r2SCAN+rVV10 predicts that Al₂Ba₅Se₈ [Cmce] has a mean Bader charge (Ba) of 1.46 e, a mean Bader charge (Al) of 2.22 e and a mean Bader charge (Se) of -1.47 e.